Calculated properties

Formula; Symmetry; Theory; Remark; Maximum zone-center phonon frequency (no LO-TO splitting) [cm^-1]
Y3PdZn2; P4/mmm; HSE06; without LO-TO splitting; 171